6H-Ba$_3$FeIr$_2$O$_9$ / r²SCAN+U / average phonon frequency of the Ba atoms 99 cm⁻¹ / average phonon frequency of the Fe atoms 210 cm⁻¹ / average phonon frequency of the Ir atoms 189 cm⁻¹ / average phonon frequency of the O atoms 383 cm⁻¹
rubidium tin oxide (Rb$_2$SnO$_2$) [P2$_1$2$_1$2$_1$] / DFT-r2SCAN / average phonon frequency of the Rb atoms 79 cm⁻¹ / average phonon frequency of the Sn atoms 144 cm⁻¹ / average phonon frequency of the O atoms 334 cm⁻¹
SnI$_2$O$_6$F$_2$ [P2$_1$] / r²SCAN+rVV10 / average phonon frequency of the Sn atoms 207 cm⁻¹ / average phonon frequency of the I atoms 204 cm⁻¹ / average phonon frequency of the O atoms 434 cm⁻¹ / average phonon frequency of the F atoms 285 cm⁻¹
barium sulfide (BaS$_3$) [P$\bar{4}$2$_1$m] / r²SCAN+rVV10 / average phonon frequency of the Ba atoms 84 cm⁻¹ / average phonon frequency of the S atoms 231 cm⁻¹
MgNiF4 [I41md] / r²SCAN+U / average phonon frequency of the Mg atoms 346 cm⁻¹ / average phonon frequency of the Ni atoms 239 cm⁻¹ / average phonon frequency of the F atoms 316 cm⁻¹
barium manganese iridium oxide (Ba$_2$MnIrO$_6$) [Fm$\bar{3}$m] / r²SCAN+U / mean phonon frequency 265 cm⁻¹ / first-moment Debye temperature 508 K / largest gap in the vibrational density of states (VDOS) 111 cm⁻¹ / phonon zero-point energy E$_{ZP}$ 49.2 meV/atom / gravimetric heat capacity at constant volume (298 K) 0.342 J/g·K
double perovskite LiLa$_2$RuO$_6$ / DFT-r2SCAN / average phonon frequency of the Li atoms 342 cm⁻¹ / average phonon frequency of the La atoms 124 cm⁻¹ / average phonon frequency of the Ru atoms 264 cm⁻¹ / average phonon frequency of the O atoms 396 cm⁻¹
potassium dysprosium chloride (KDy$_2$Cl$_7$) [P2$_1$/c] / r²SCAN+rVV10 / average phonon frequency of the K atoms 92 cm⁻¹ / average phonon frequency of the Dy atoms 112 cm⁻¹ / average phonon frequency of the Cl atoms 174 cm⁻¹
vanadium iron phosphide (VFeP) [Pnma] / DFT-r2SCAN / mean phonon frequency 296 cm⁻¹ / first-moment Debye temperature 567 K / largest gap in the vibrational density of states (VDOS) 46 cm⁻¹ / phonon zero-point energy E$_{ZP}$ 55.0 meV/atom / gravimetric heat capacity at constant volume (298 K) 0.454 J/g·K
barium manganese oxide (Ba$_2$Mn$_2$O$_5$) [Imma] / r²SCAN+U / mean phonon frequency 253 cm⁻¹ / first-moment Debye temperature 485 K / largest gap in the vibrational density of states (VDOS) 34 cm⁻¹ / phonon zero-point energy E$_{ZP}$ 47.0 meV/atom / gravimetric heat capacity at constant volume (298 K) 0.418 J/g·K
CaMgSn [Pnma] / DFT-r2SCAN / average phonon frequency of the Ca atoms 146 cm⁻¹ / average phonon frequency of the Mg atoms 205 cm⁻¹ / average phonon frequency of the Sn atoms 102 cm⁻¹
calcium cobalt arsenide (CaCo$_2$As$_2$) [I4/mmm] / DFT-r2SCAN / average phonon frequency of the Ca atoms 169 cm⁻¹ / average phonon frequency of the Co atoms 196 cm⁻¹ / average phonon frequency of the As atoms 187 cm⁻¹